* zinc-blende gallium phosphide (F-43m): PBE+D3(BJ) shear modulus (VRH average) 50.27 GPa, VRH Young's modulus 126.2 GPa, c11 132.2 GPa, c12 62.96 GPa, c44 64.53 GPa [measured: shear modulus 56.5 GPa, Young's modulus 140 GPa, C11 140.5 GPa (298 K), C12 62.03 GPa (zinc blende, 300 K), C44 70.47 GPa (zincblende, single crystal, 300 K, n-type, 1-8e16 cm-3)]
* CuAu-ordered GaP0.5As0.5 (P-4m2): GW (G0W0@PBE) calculated min. direct gap 1.914 eV [measured: GaP0.5As0.5 (alloy, F-43m): smallest direct gap 2.04 eV (polycrystal, 1e+17 carriers per cm³, 300 K, electroreflectance)]
* Br3 Li2 (R-3c), at 6 GPa: PBEsol density of states N(E) averaged over approximately E_F ± 0.2 eV 0.880 states/eV per atom
* Mn3Fe4AgO12 (C2/m): PBE+U volume per atom 10.7 Å^3/atom
* Al1 Sc2 (P6_3/mmc): r2SCAN lattice parameter a 4.890 Å, lattice constant c 6.174 Å, density 3.037 g/cm^3, average nearest-neighbor distance 2.911 Å [measured: a = 4.888, c = 6.166 Å (Ni2In type, powder, X-ray diffraction)]
* tetragonal SrTiO3 (I4/mcm), +1.5% uniaxial strain along [001]: PET-OMat-S (machine-learned potential) E_strained − E_unstrained 1.962 meV per atom, stress along the uniaxial loading direction (positive for tension) 3.391 GPa
* H1 I1 Se2 Y2 (Pmm2), -3% biaxial strain in the (010) plane: PET-MAD-S 1.6 (machine-learned potential) E_strained − E_unstrained 13.52 meV per atom, direction-averaged in-plane stress σ_ip (positive for tension) -3.138 GPa
* In1 N4 Sc2 Y1 (I4/mmm): revPBE conduction-band effective mass 0.34 m0
* Hf1 Nb1 O4 (P2_1): PBEsol density of states N(E) averaged over approximately E_F ± 0.4 eV 0.464 states/eV per atom
* Au1 Pt1 Sn8 (C222): SevenNet-0 (machine-learned potential) volume per atom 25.6 Å^3/atom
* NbS (P-6m2): PBEsol formation enthalpy -1.12 eV/atom
* C1 Hf4 N3 (Pm-3m): PET-OMat-S (machine-learned potential) formation enthalpy -1.64 eV/atom
* Ge1 Se1 Sn2 Te2 (P3m1), +3% shear strain between [1-100] and [0001]: MACE-MPA-0 (machine-learned potential) E_strained − E_unstrained 1.209 meV per atom, shear stress σ_s 0.442 GPa
* Cr1 Hf5 Sb9 (P4/n): PBE volume per atom 23.5 Å^3/atom
* C1 Ge4 Si4 Zr1 (R3m): rev-vdW-DF2 formation enthalpy 0.25 eV/atom
* Al1 As4 B3 (Imm2): r²SCAN+D3(BJ) density 4.743 g/cm^3, average nearest-neighbor distance 2.081 Å, lattice parameter a 3.509 Å, b-axis lattice constant 24.66 Å, lattice constant c 5.812 Å, mean radius of the first coordination shell around the arsenic site 2.063 Å
* α-beryllium sulfate, -3% uniaxial strain along [110]: GW (G0W0@PBEsol) calculated E_g 10.35 eV
* Mg1 Ni1 O8 Ti4 (F-43m), on the lattice of MgNiCr4O8: PBEsol calculated E_g 0.00 eV
* Ce2YO3 (P-3m1): SevenNet-0 (machine-learned potential) (remark: without LO-TO splitting) highest optical phonon frequency at Γ 372 1/cm
* GaPO4 (gallium phosphate) (I-4), +3.6% uniaxial strain along [110], other dimensions held: r2SCAN average nearest-neighbor distance 1.580 Å, smallest first-neighbour distance of phosphorus 1.530 Å, longest center-to-vertex distance in the P coordination polyhedron 1.533 Å
* Co3 Cu1 (Cmmm): LDA magnetization M 1.15 μ_B/atom
* Si5 Sn1 (Imm2), -2% biaxial strain in the (001) plane: PBEsol longest center-to-vertex distance in the Sn coordination polyhedron 2.571 Å, out-of-plane strain normal to (001) 1.649 %
* MgSeO4 (magnesium selenate) (Cmcm), on the lattice of MgSO4: mBJ conduction-band effective mass 0.75 m0
* SnSe2 (tin diselenide), nanosheet: PBE calculated E_g 0.80 eV